Computed values

Crystal; Case; Theory; Remark; Result
thermal ALD of Ni on Ni(111) from Ni(iPr-dad)2, then O3, then H2; doses: 10 Pa for 2 s then 100 Pa for 10 s then 100 Pa for 10 s, with 5 s purges, iPr-dad: 1,4-diisopropyl-1,4-diazabutadiene; a mean-field microkinetic model on r²SCAN+rVV10//rev-vdW-DF2 (worse than guessing on published processes); "this model missed its lab check; the model has no sink for the precursor's carbon, so any that stays limits growth; self-limited growth, with solid C favoured"; net number of Ni atoms deposited per unit area per cycle at 200 °C 0.56 atoms/nm²
thermal ALD of NiSi on Ni/Si-terminated NiSi(010) (axes b < a < c) from Ni(Me-amd)2, then Si2H6; doses: 10 Pa for 2 s then 100 Pa for 10 s, with 5 s purges, Me-amd: N,N'-dimethylacetamidinate; a mean-field microkinetic model on rev-vdW-DF2 (worse than guessing on published processes); "this model missed its lab check; growth from the precursor alone may be false; the precursor already loosens a ligand as it lands; the model has no sink for the precursor's carbon, so any that stays limits growth; saturation is unsure, as dense layers rebuild the surface; by-products leave only because the model's crowding weakens their binding; self-limited growth, off the film's composition, with solid Si3N4 favoured; not yet steady"; "net number of Ni atoms deposited per unit area per cycle at 100 °C 1.2 atoms/nm²; net number of Si atoms deposited per unit area per cycle at 100 °C 2.4 atoms/nm²"